DFT results

RuSb (Pnma, no. 62), crystal structure from r2SCAN, cell edges b, a, c in order of increasing length by GGA-PBEsol -> ballistic-limit conductance per cross-sectional area, current crossing the (111) plane 0.671 ×10¹⁵ S/m²
low-density a-InGaZnO₄ (ρ = 5.53 g/cm³), Zn atom (bonded to 4 O; 3.71 Å from the defect) at interstitial H (charge -1; as a hydroxyl; nearest metals Zn at 2.5 Å, Zn at 2.5 Å, Zn at 2.7 Å, Zn at 3.2 Å and Zn at 3.6 Å) by LAK on r2SCAN geometries (remark: such values missed their lab check; a learned potential made the glass; it may ionize in a larger cell; metals trap two of the electrons, and in HSE06 such forms are almost never as stable as charge +1; includes a lasting rearrangement of the glass) -> nuclear quadrupole coupling constant C_Q of ⁶⁷Zn 27.8 MHz
a 5-layer stack of MoS2 in AbA CaC AcA CaC AbA stacking, sites lettered from the bottom, anions in capitals by r2SCAN+rVV10 -> in-plane lattice constant held at the single-layer value 3.171 angstrom
Si(100)-(2×1), with one H on each dimer atom, etch step (*Si)2(*SiH)SiH + H2O(g) + H2O(g) → (*Si)(*SiH)SiH(OH) + *SiH + H2O(g) (H2O breaking the Si-Si back bond, with a second H2O as the proton's relay), 1.18 nm² cell by HSE06-D3(BJ)//r2SCAN+rVV10 (remark: not checked against measurements) -> initial-state coadsorption energy E_coads for both molecules (negative values indicate binding) -0.59 eV, energy of the separated products relative to the separated reactants 0.07 eV, reaction energy from the separated reactants to the adsorbed products, before desorption -0.30 eV, product desorption energy 0.37 eV
beta-N₄Si₃, vacancy–Si defect pair (VN–SiN), charge +1, spin 1/2, on the N site with 3 Si at a mean 1.73 Å and the N site with 3 Si at a mean 1.74 Å, about C1 symmetry, nucleus: Si with 2 N at 1.79 to 1.82 Å and 1 Si at 2.22 Å, 2.62 Å from the atom with the most spin by r2SCAN on HSE06 geometries -> atomic spin population (Voronoi partitioning) 0.160 electrons
Ir(111)-(2×2)-O (θ = 1/4, fcc sites), surface Ir atom (bonded to 9 Ir, and to Cl of the adsorbate; 1.2 Å below the adsorbate-free surface's top heavy atom; one of 2 alike) beside intact adsorbed TiCl4, adsorption density 0.98 nm⁻² by r2SCAN on r2SCAN+rVV10 geometries -> ground-state partial charge on Ir from Bader analysis 0.09 e, Bader charge on Ir in the core-hole state, including the charge of the hole -0.07 e
single gas-phase pair of neutral Cd and Sn atoms, energies in the center-of-mass system, collision at zero impact parameter, lowest state found by scalar-relativistic PBE0 (remark: not checked against measurements) -> r_min at 1 eV 2.191 angstrom, r_min at 3 eV 2.023 angstrom, r_min at 10 eV 1.771 angstrom, r_min at 30 eV 1.515 angstrom, r_min at 100 eV 1.236 angstrom, r_min at 300 eV 0.980 angstrom
aqueous conversion of [Hf(H3SiO4)(OH)(H2O)5]²⁺ (distorted pentagonal bipyramidal, singlet, ligand bound by 1 O, protonated at O ×3) to [Hf(H3SiO4)(OH)(H2O)6]²⁺ (dodecahedral, singlet, ligand bound by 1 O, protonated at O ×3), balanced by liquid water; ligand, in any protonation state: silicate by r2SCAN-D4/SMD//B3LYP-D4 with no outer waters (remark: not checked against measurements) -> standard Gibbs free energy change at 25 °C 8.1 kJ/mol
amorphous 1:4:1 indium-gallium-zinc oxide, O atom (neighbours Ga at 1.83 Å (which has 4 O), Zn at 1.95 Å (4 O), Ga at 1.96 Å (3 O); 2.96 Å from the defect) at an O vacancy holding one H (charge -1; as H on metal; the missing O was bonded to 1 In and 2 Ga; nearest metals Ga at 1.5 Å, In at 1.6 Å, Ga at 2.3 Å, Ga at 3.3 Å and Zn at 3.6 Å) by HSE06 ΔSCF on r2SCAN geometries (remark: not checked against measurements; a learned potential made the glass; metals trap two of the electrons, and in HSE06 such forms are almost never as stable as charge +1; without the cell's charged background, about 0.2 eV higher per unit of positive charge) -> O 1s BE shift vs. mean O BE of the defect-free film 0.26 eV
heavily doped InP (F-43m) with 3.7% substitution of P by Si ([Si] = 7.3×10²⁰ cm⁻³), periodically arranged neutral impurities, cell dimensions from r2SCAN+rVV10 for the undoped crystal, no spin-orbit interaction by TASK on r2SCAN geometries (remark: not checked against measurements) -> E_V(doped) − E_V(undoped) with the host cores aligned 0.212 eV, unfolded spectral weight of the valence band maximum 81 %, Si character of the VBM 8.8 %, energy shift of the bottom of the conduction band on doping, with the cores of the host atoms lined up 0.080 eV, fraction of spectral weight preserved at the conduction band edge 95 %, silicon character of the conduction band edge 0.6 %
Sc in place of Ga paired with a vacancy of N at the 180° domain wall on (10-10) in wurtzite GaN, the zigzag inversion boundary IDB*, charge +1, defect at (0.333, 0.667, 0) and (0.333, 0.667, -0.5) of the non-polar parent's cell, one defect per 99 Å² of wall, wall moving held flat by r2SCAN+rVV10 (remark: not checked against measurements) -> ΔE‡ for motion of the undefected domain wall, same area of wall 3.439 eV
Cu in place of one Rh atom 4.0 Å below the Rh(110) surface by rev-vdW-DF2 (remark: this method missed its lab check on pure metals) -> substitution energy of Cu for Rh relative to bulk Cu and bulk Rh 0.30 eV, E_segr from a like site at 5.2 Å depth to this site (negative if exothermic) -0.01 eV
bilayer of WSSe (Se-W-S from the bottom) on MoSSe (S-Mo-Se from the bottom) in AbA AcA stacking, stacking sequence read from the bottom up, capital letters denote anions, lattice-matched by strain by optB86b-vdW (remark: not checked against measurements) -> potential step (top vacuum minus bottom vacuum) 40.7 mV
O vacancy with added 2 F near the interface of amorphous HfO2 on monolayer WSe2, z = 2.0 Å into amorphous HfO₂, with z = 0 at interface 1 by HSE06+D3(BJ) (remark: one site in one model; shallow levels aren't counted) -> energetically favored charge state across the whole bandgap of monolayer (ML) WSe₂ 0.00 e
vacant O site near the interface of orthorhombic-phase Hf₀.₅Zr₀.₅O₂(100) on amorphous SiO₂, interface 2 + 5.7 Å into o-Hf₀.₅Zr₀.₅O₂, 2 hafnium + 1 zirconium neighbours by HSE (remark: one site in one model; a metastable level; a nearby site is lower; a lower state of another sort isn't counted; this method missed its lab check; includes rebonding) -> vertical level above valence band of orthorhombic Hf0.5Zr0.5O2 (charge +1 to 0) 4.94 eV, ionic relaxation energy in charge state 0 after a vertical transition from charge state +1 0.95 eV, vertical level above valence band of orthorhombic Hf0.5Zr0.5O2 (charge 0 to +1) 2.94 eV, ionic relaxation energy in charge state +1 after a vertical transition from charge state 0 1.05 eV, ΔQ (+1/0) 4.0 amu^½ Å
a-Al₂O₃ (7.2 F/nm²), C atom (bonded to 3 H and C; one of 4 alike) of intact adsorbed SiH3(NiPr2), adsorption density 0.90 nm⁻² by HSE06 ΔSCF on r2SCAN+rVV10 geometries (remark: not checked against measurements; one small patch, and a learned potential made the glass; the surface is metastable, as it has a lower form; a bond of the surface opens) -> C 1s XPS chemical shift referenced to the C atom bonded to C and 3 H in the free SiH₃(NiPr₂) molecule 0.90 eV
Ge (Fd-3m) doped with 0.463 at.% substitutional Al (2.0×10²⁰ cm⁻³), periodic array of neutral dopants, at the undoped r2SCAN lattice, conduction band edge taken at L by r²SCAN (remark: not checked against measurements) -> (E_VBM − E_F)_SOC − (E_VBM − E_F)_noSOC for the rigid-band pristine host with the same number of holes 0.084 eV
clean C54-TiSi₂(001) surface, reaction HfCl4 → HfCl3* + Cl* at a full inhibitor layer of 3-hexyne (bound by hexyne → C6H9* + H*; 2.6 per nm²), supercell area 1.57 nm², p_gas = 10 Pa by transition-state theory on r2SCAN+rVV10 (remark: not checked against measurements; an unconfirmed saddle; other bonds change too; the slab has a lower form; with estimated vibrations) -> Arrhenius E_a of the reaction from the adsorbed state at 250 °C 1.25 eV, log10 of the prefactor of the reaction from the adsorbed state in s⁻¹ at 250 °C 11.9, log10 of the first-order rate constant for reaction of the adsorbed species, in s⁻¹, at 250 °C -0.1, log10 of the backward rate constant (s⁻¹) at 250 °C 11.3, log10(forward TOF / s⁻¹) at 250 °C, without the back reaction -9.2
gaseous SbI2, name: antimony diiodide by ωB97X-D3(BJ) -> vibrational wavenumber in the harmonic approximation (mode 1 out of 3, lowest first) 67 cm^-1, vibrational wavenumber in the harmonic approximation (mode 2 out of 3, lowest first) 226 cm^-1, vibrational wavenumber in the harmonic approximation (mode 3 out of 3, lowest first) 228 cm^-1
gaseous (bis(trimethylsilyl)amido)diethylindium (InEt2(hmds)), C atom (bonded to 3 H and C; one of 2 alike), free molecule by PBEsol ΔSCF on r2SCAN+rVV10 geometries (remark: its lab check passed, but lacked some of these elements) -> C 1s photoelectron peak position on a vacuum-referenced binding-energy scale calibrated with one experimental line 290.23 eV, ΔE_B(C 1s) relative to C bound to 4 H in CH₄(g) -0.61 eV
gaseous Sc(NCO)3, name: tris(isocyanato)scandium by ωB97X-D3(BJ) -> Sc Hirshfeld charge 0.99 e, Hirshfeld charge on each isocyanato ligand -0.33 e
F_O defect in a-In-Ga-Zn-O with a cation ratio of In:Ga:Zn = 2:1:3, charge state +1, fluoride ion, bond lengths F–Zn 2.09 Å, F–In 2.29 and 2.31 Å by r²SCAN (remark: a learned potential made the glass) -> ω_max of the defect (harmonic, host fixed) 293 cm^-1, net atomic charge of that F from Bader analysis -0.80 e
atomic N adsorbed on fluorinated rutile TiO2(110), with 5.2 terminal F and 5.2 bridging F per nm², 0.87/nm² coverage by r2SCAN+rVV10 (remark: the surface is metastable, as it has a lower form) -> Q_Bader(adsorbate), net -0.08 e, vacuum level shift upon adsorption 0.05 eV, absolute Hirshfeld spin moment of the adsorbate 0.75 μ_B
reaction Al(EtCp)* → Al* + (EtCp)* on Al/Ni-terminated NiAl(110) by RPBE//rev-vdW-DF2 (remark: this method puts whole depositions too far uphill) -> Δ_rE for separately adsorbed species 1.98 eV
gaseous SiO2, name: silicon dioxide by ωB97X-D3(BJ) -> vibrational zero-point energy 0.194 eV
polar o-Hf₀.₅Zr₀.₅O₂ co-doped with cation-site Sc (6.25%) and anion-site F (3.12%), fully relaxed (zero stress), one Hf₁₅Zr₁₅Sc₂O₆₂F₂ SQS realization, single ferroelectric domain, Voigt axes 1 ∥ long lattice vector and 3 ∥ P counted from fluorite by GGA-PBEsol (remark: not checked against measurements) -> d33 piezoelectric coefficient -2.0 pm/V, d31 piezoelectric coefficient -2.5 pm/V, d32 piezoelectric coefficient -2.4 pm/V, d15 piezoelectric coefficient -3.0 pm/V, d24 piezoelectric coefficient 7.8 pm/V, clamped-film piezoelectric coefficient d33,f along c -3.55 pm/V
amorphous 1:3:6 indium-gallium-zinc oxide, Ga atom (neighbours O at 1.79, 1.86 and 1.86 Å; nearest metal Zn at 2.55 Å; 1.63 Å from the defect) with the most spin in its sphere at an O vacancy (charge +1; the missing O was bonded to 1 Ga and 2 Zn; nearest metals Ga at 1.6 Å, Zn at 1.7 Å, Zn at 2.6 Å, Ga at 3.0 Å and Zn at 3.7 Å) by r²SCAN (remark: not checked against measurements; a learned potential made the glass; this method's Ga and In couplings were 30 to 70% too small in two measured radicals; the isotropic part lacks core polarization; this form is never the stable one in HSE06) -> ⁶⁹Ga isotropic hyperfine coupling constant 895 MHz, ⁶⁹Ga hyperfine tensor principal component with the smallest absolute value 827 MHz, ⁶⁹Ga hyperfine tensor eigenvalue of second-largest magnitude 831 MHz, principal ⁶⁹Ga hyperfine coupling constant of largest magnitude 1029 MHz
the product complex of the gas-phase protolysis Ni(CH2CHCH2)Cp + HCOOH → Ni(HCOO)Cp + CH3CHCH2, singlet by ωB97X-D3(BJ) -> entropy relative to the separated reactants at 298 K and 1 bar -165.5 J/(mol K), overall charge on the first reactant's atoms by Hirshfeld (stockholder) partitioning 0.34 e
gas-phase dissociative ionization e⁻ + NHEt → C2H5 + NH⁺ + 2 e⁻, parent molecule: ethylaminyl radical by PBE0-D3(BJ)//ωB97X-D3(BJ) (remark: not checked against measurements; a ground state's spin is unsure) -> thermodynamic energy threshold E_thr at 0 K 17.04 eV
N-Ga2Al dangling bond near the polar Al₀.₂₅Ga₀.₇₅N/Si₃N₄ interfaces, 1.0 Å into the Al0.25Ga0.75N from interface 2, the N face, (000-1), of Al0.25Ga0.75N against Si3N4, total charge +1, reaction: N-H + H on an anion → bare N + H2 by HSE (remark: one path at one site in one model; the bonds that change differ from those named; the H2 is bound to the site; a doubtful saddle; no saddle lies above both ends; more than one step, with one saddle converged; a lower spin state wasn't relaxed; not checked against measurements) -> relative TS energy (reference: neutral dangling bond alone + H₂ gas + hole at E_v of Al₀.₂₅Ga₀.₇₅N) -0.77 eV
gas-phase protolysis Rh(Me-amd)(CO)2 + CH3OH → Rh(CH3O)(CO)2 + HMe-amd, HMe-amd: N,N'-dimethylacetamidine, Me-amd: N,N'-dimethylacetamidinate by ωB97X-D3(BJ) -> r_Rh–O (new bond in product 1) 1.88 angstrom, Mayer bond order of the new Rh-O bond in the first product 0.69, partial atomic charge (Hirshfeld) on Rh in product 1 0.31 e, new H–N bond length in the second product 1.00 angstrom, Mayer bond order between the newly bonded H and N atoms in the second product 0.97
first transition state in the aqueous cleavage of the Si-O bond of Si(OSiH3)2(NH2)-OSiH3 (a cluster model of silicon oxynitride) by OH⁻, 3 further explicit waters, etchant at 1 mol/L, associative path; at this point: Si-O forms by ωB97M-V/SMD//B3LYP-D4 -> Si-O WBO (bond to leaving group) 0.70, central Si atomic charge (IAO) 1.85 e, IAO charge on the leaving O -1.01 e, WBI of the forming Si–O bond 0.16